{"formula": "CrPt3As2", "sg": "Ibam", "xc": "r2SCAN", "remark": "not the ground state", "calculated band gap [eV]": 0.00}
{"formula": "cubic W2Ti", "sg": "Fd-3m", "xc": "MACE-MPA-0 (machine-learned potential)", "ΔHf [eV atom⁻¹]": 0.07}
{"formula": "W2MoSe6", "sg": "P-6m2", "case": "at 1 GPa", "xc": "GFN1-xTB (tight binding)", "cell volume per atom [Å³/atom]": 19.3}
{"formula": "tetragonal Nb2Ni2Si3Ge", "sg": "P4mm", "case": "cell parameters taken from Ni2Mo2Si3Ge", "xc": "r2SCAN", "calculated band gap [eV]": 0.00}